With DFT-HSE06, we obtain for N_i near the SiO$_{2}$/Si(001) interface in model 2 (1.3 Å into Si, measured from interface 1, 3 Si bonds (q = +1), 3 Si bonds (q = -1)) (remark: one site in one model; a metastable level; includes a wider rearrangement of the stack; the defect moves or rebonds away from this site; this method missed its lab check) a thermodynamic charge-state transition energy (+1/0) from the top of the silicon valence band of 0.84 eV, a (+1/0) charge transition level below the CBM of Si of 0.28 eV, a (+1/0) charge transition level above the VBM of amorphous SiO$_{2}$ of 4.61 eV, a CTL (+1/0) depth below the a-SiO$_{2}$ CBM of 2.87 eV, a thermodynamic charge-state transition energy (0/-1) from the top of the silicon valence band of 0.81 eV and a (0/-1) charge transition level below the CBM of Si of 0.32 eV. Calculations on interstitial Si near the interface of HfO2/SiO2 on Si(001) (2.2 Å into the amorphous SiO2 from interface 2, the first interface of SiO2 with HfO2, bonded to 4 O at charge +2, bonded to 2 O at charge 0) with TASK (remark: one site in one model; a metastable level in HSE06; includes a wider rearrangement of the stack; the defect moves or rebonds away from this site; its depth differs with its charge; the same calculation in HSE06 missed its lab check) yield a thermodynamic charge-state transition energy (+1/0) from the top of the silicon valence band of 0.01 eV.